Q: What does GGA-PBE give for Mg2ZnO3 (P3m1) (P3m1 ordering, 17% unlike pairs) (remark: doubtful: it includes the strain energy of another functional's geometry)?
A: The formation energy per atom is -2.09 eV atom⁻¹.

Task: estimate the GGA-PBEsol result for WGeSi (Cm) (-1.6% strain applied along the [001] axis).
Answer: longest center-to-vertex distance in the W coordination polyhedron 2.697 Å and average transverse strain 0.315 %

Q: What does SevenNet-l3i5 (machine-learned potential) give for SnZn3O4 (C2/m)?
A: The atomic volume is 12.4 Å³ per atom.

Q: What does MACE-MPA-0 (machine-learned potential) give for wurtzite Si0.5Ge0.5?
A: The VRH shear modulus G is 46.44 GPa, the Hill Young's modulus EH is 116.0 GPa and the total-energy difference E − E_P3m1 is 8.30 meV per atom.

Task: estimate the GGA-PBE result for BaPbV2O6 (P-6m2) (constrained to the BaCaV2O6 lattice).
Answer: average nearest-neighbor distance 2.114 Å and average Pb-site bond length (12 nearest neighbors) 2.872 Å

Q: What does PET-OMat-S (machine-learned potential) give for SrSi2 (P4132) (remark: without LO-TO splitting)?
A: The top zone-centre optical mode is 404 cm-1.

Q: What does DFT-LDA give for HfZr3Se8 (P-3m1) (+1.6% biaxial strain in the (0001) plane) (remark: doubtful: the gap is so narrow that the bands may be crossed or inverted)?
A: The calculated energy band gap is 0.03 eV.

Task: estimate the GGA-PBEsol result for ordered In0.75Ga0.25Se (I422) (-1.2% (110) biaxial strain).
Answer: atomic volume 25.0 Å³ per atom